Computed values

HSE06 run on Zn3BeTe4 [I-42m], (102) surface, ending in Te over Zn3BeTe2, from the bulk band edges finished: electron affinity = 2.85 eV
r2SCAN run on calcium copper oxide CaCu₂O₄ [Pmna], (010) slab, outermost layer half a layer of O, subsurface Cu, from the bulk band edges finished: electron affinity = 6.64 eV
r2SCAN run on Mg3SbN [Pm-3m], (110) surface, ending in half a plane of Mg over MgSbN, from the bulk band edges finished: electron affinity = 1.94 eV
r²SCAN+rVV10 run on SeO₂(001) surface [P2₁2₁2₁], outermost layer O, subsurface Se, from the bulk band edges finished: electron affinity = 4.80 eV
HSE06 run on calcium zirconium sulfide Ca₂ZrS₄ [Pbam], (100) slab, outermost layer S, subsurface S and Ca, from the bulk band edges finished: electron affinity = 3.94 eV
r2SCAN run on Zn₂SiO₄ phase III(100) surface, outermost layer Zn₂O₂, subsurface O, from the bulk band edges finished: electron affinity = 3.70 eV
r²SCAN+U run on nickel palladium fluoride NiPdF₆ [R3̄], (011̄2) slab, outermost layer half a layer of F, subsurface 2 F and NiPd, from the bulk band edges finished: electron affinity = 7.38 eV
HSE06 run on M-YTaO₄(110) surface, outermost layer YO, subsurface O, from the bulk band edges finished: electron affinity = 0.56 eV
r2SCAN run on alpha-Zr(SO₄)₂(100) surface, outermost layer O (out of 3 O), subsurface O, O, half a layer of S, 2 O (out of 3 O) and S, from the bulk band edges finished: electron affinity = 5.53 eV
HSE06 run on C₉H₄MnN₂O₄(001) surface [P2₁/c], outermost layer H (out of CH₂), subsurface N (out of NH), C, H (out of NH), C, N, CH (out of CH₂) and C, from the bulk band edges finished: electron affinity = 3.15 eV
r²SCAN+U run on Ba6Ni5O15 [R32], (11-20) surface, ending in 3 Ba over 3 O, from the bulk band edges finished: electron affinity = 2.24 eV
HSE06 run on BeZnGe₂As₄(001) surface [I4̄], outermost layer half a layer of As, subsurface ZnGe, from the bulk band edges finished: electron affinity = 4.03 eV
r2SCAN run on Er₂Si₂O₇(111) surface [C2/m], outermost layer O, subsurface ErO, from the bulk band edges (remark: 4f levels left out) finished: electron affinity = 1.26 eV
HSE06 run on Cs₂B₁₂H₁₂(110) surface [Fm3̄], outermost layer H, subsurface 2 H, B and B₂H₂, from the bulk band edges finished: electron affinity = 1.39 eV
HSE06 run on Ba₂TeSe(101̄1) surface [R3̄m], outermost layer half a layer of Se, subsurface Ba, from the bulk band edges finished: electron affinity = 2.78 eV
r2SCAN run on AgOF(001) surface [P1̄], outermost layer half a layer of O, subsurface half a layer of O and Ag, from the bulk band edges finished: electron affinity = 4.74 eV
HSE06 run on (NH₄)₂VOF₄(010) surface [Pna2₁], outermost layer H, subsurface H (out of NH₂), NH (out of NH₂) and F, from the bulk band edges finished: electron affinity = 1.46 eV
r²SCAN+rVV10 run on CsGdSiS4 [P212121], (011) surface, ending in half a plane of S over half a plane of Gd, S, Si, half a plane of S and S, from the bulk band edges finished: electron affinity = 3.02 eV
HSE06 run on Pb₅(PO₄)₃Cl(101̄0) surface [P6₃/m], outermost layer Pb, subsurface O, from the bulk band edges finished: electron affinity = 2.23 eV
HSE06 run on Sr2Cu3O4Cl2 [I4/mmm], (103) surface, ending in half a plane of Cu over O2Cl, from the bulk band edges finished: electron affinity = 2.94 eV
HSE06 run on Gd2HfO5 [Cmcm], (001) surface, ending in Gd over O, from the bulk band edges finished: electron affinity = -0.65 eV
HSE06 run on huntite-type SmFe₃(BO₃)₄(011̄2) surface, outermost layer half a layer of O, subsurface FeB, half a layer of O and O, from the bulk band edges (remark: 4f levels left out) finished: electron affinity = 3.81 eV
r2SCAN run on Ca₅(BO₃)₃F(111̄) surface [Cm], outermost layer Ca, subsurface O, from the bulk band edges finished: electron affinity = -0.11 eV
r2SCAN run on fergusonite HoNbO₄(010) surface, outermost layer 2 O, subsurface Ho, from the bulk band edges (remark: 4f levels left out) finished: electron affinity = 3.62 eV
HSE06 run on hafnium titanium nickel antimonide HfTi₂Ni₄Sb₄ [I4̄2m], (001) slab, outermost layer HfSb₂, subsurface 2 Ni, from the bulk band edges finished: electron affinity = 3.99 eV
HSE06 run on 3R-NbS₂(0001) surface [R3m], outermost layer S, subsurface Nb, from the bulk band edges finished: electron affinity = 5.85 eV
r²SCAN+rVV10 run on Ga₄SbAs₃(100) surface [P4̄3m], outermost layer half a layer of As, subsurface 2 Ga, from the bulk band edges finished: electron affinity = 4.59 eV
HSE06 run on scandium telluride Sc₂Te₃ [P2₁/m], (102̄) slab, outermost layer Te, subsurface ScTe, from the bulk band edges finished: electron affinity = 4.55 eV
r2SCAN run on BaCuSi₂P₃(010) surface [P2₁/m], outermost layer SiP, subsurface SiP, from the bulk band edges finished: electron affinity = 4.47 eV
r²SCAN+U run on strontium cobalt oxide SrCo₄O₈ [C2/m], (100) slab, outermost layer 2 O, subsurface 2 Co, from the bulk band edges finished: electron affinity = 5.58 eV
r2SCAN run on barium platinum oxide Ba₄PtO₆ [R3̄c], (101̄1) slab, outermost layer O, subsurface 2 Ba, from the bulk band edges finished: electron affinity = 0.22 eV
r2SCAN run on yttrium copper oxide Y₂Cu₂O₅ [Pnma], (010) slab, outermost layer Y, subsurface 2 O, from the bulk band edges finished: electron affinity = 2.74 eV